First-principles data

We ran HSE06 on P_O in C2 La2 N4 O1 [C2/c] (1 in 6) and found that its substitution energy is 7.10 eV. When S_Se (next to 2 Cd and 2 Mg) in Cd2 Mg1 Se1 Te2 [P1] (1 in 6) is calculated with HSE06 (remark: doubtful: it includes the strain energy of another functional's geometry), the substitution energy is 0.02 eV. We ran r2SCAN+D3(BJ) on As_Se (site 3 of 4) in Hf3 Se8 Ti1 [P3̄m1] (1 in 24) and found that its substitution energy is 1.78 eV. We ran r2SCAN+SOC on Rh_Al (site 2 of 2) in D022 NbAl₃ [I4/mmm] (1 in 27) and found that its substitution energy is 0.23 eV. When Ga_Ge (5-fold site) in Ge4 La3 Pd4 [C2/m] (1 in 12) is calculated with rev-vdW-DF2 (remark: doubtful: it includes the strain energy of another functional's geometry), the substitution energy is -0.01 eV. When Cl_Se (next to 1 Cd, 2 Hg and 1 Zn) in Cd2 Hg1 Se6 Zn3 [Cm] (1 in 18) is calculated with r2SCAN+SOC (remark: doubtful: it includes the strain energy of another functional's geometry), the substitution energy is 0.46 eV. We ran N12 on Pb_Sn in Ruddlesden-Popper Ba₂SnO₄ (1 in 5) (remark: doubtful: it includes the strain energy of another functional's geometry) and found that its substitution energy is 2.86 eV. When Br_S (site 4 of 4) in Mo1 S8 Ta2 W1 [Imm2] (1 in 16) is calculated with r2SCAN (remark: doubtful: it includes the strain energy of another functional's geometry), the substitution energy is 1.07 eV. We ran r2SCAN+SOC on S_C (site 2 of 2) in C1 Mo1 Ti1 [R3m] (1 in 8) (remark: doubtful: it includes the strain energy of another functional's geometry) and found that its substitution energy is 0.64 eV. When Cd substituting for Ga in Y2GaSnGe [P21/m] (1 in 6) is calculated with r2SCAN, the substitution energy is 1.07 eV. When Ca_Ga in SC16 GaAs [Pa3̄] (1 in 16) is calculated with rSCAN (remark: doubtful: it includes the strain energy of another functional's geometry), the substitution energy is -0.61 eV. We ran HSE06 on Li_Au (next to 6 Ga and 3 Sc) in Au1 Ga1 Sc1 [P31m] (1 in 9) and found that its substitution energy is 1.01 eV. We ran SevenNet-0 (machine-learned potential) on Sb_Sn in a sheet of O2 Sn1 (1 in 12) and found that its substitution energy is 1.22 eV. We ran PET-OMAD-S (machine-learned potential) on Au_Pd in Ge1 Ni3 Pd1 Si3 [R3] (1 in 4) and found that its substitution energy is 1.87 eV. We ran PBEsol on S_F in Cs1 F6 I1 [R3̄] (1 in 18) and found that its substitution energy is 4.38 eV. When Nb substituting for Zr (site 2 of 2) in Zr3Ni4Bi2Sb2 [Fmm2] (1 in 9) is calculated with PBEsol, the substitution energy is 1.63 eV. When Hf_Sr (site 2 of 2) in Al2 O9 Sr3 Ta1 [P3̄m1] (1 in 9) is calculated with r2SCAN+SOC (remark: doubtful: it includes the strain energy of another functional's geometry), the substitution energy is -3.20 eV. When Si substituting for Mn in Cu2Sb-type MnAlGe [P4/nmm] (1 in 8) is calculated with r2SCAN+rVV10 (remark: doubtful: it includes the strain energy of another functional's geometry), the substitution energy is 1.76 eV. When Ti substituting for Cu in delafossite LaCuO2 [R-3m] (1 in 8) is calculated with r2SCAN, the substitution energy is -0.35 eV. We ran TM on Li substituting for Al in B2 RhAl [Pm-3m] (1 in 16) (remark: doubtful: it includes the strain energy of another functional's geometry) and found that its substitution energy is 0.67 eV. When Ag_Zn (site 1 of 3) in Mg2 O7 Zn5 [C2/m] (1 in 15) is calculated with MACE-MPA-0 (machine-learned potential), the substitution energy is 2.72 eV. We ran optB88-vdW on Ni_Pd in pyrite-type PdSe₂ (1 in 8) (remark: doubtful: it includes the strain energy of another functional's geometry) and found that its substitution energy is 0.06 eV. When Si_Sn in F6 Mg1 Sn1 [R3̄] (1 in 4) is calculated with r2SCAN, the substitution energy is -3.11 eV. We ran HSE06 on Pb_Ti in 1T-TiSe₂ (1 in 9) (remark: doubtful: it includes the strain energy of another functional's geometry) and found that its substitution energy is 4.52 eV.